Computed values

LDA gives monoclinic Ge9SnSi2 in Cm, monoclinic an energy of mixing from Ge3Si and Ge3Sn in the R3m structure of -1.872 meV/atom.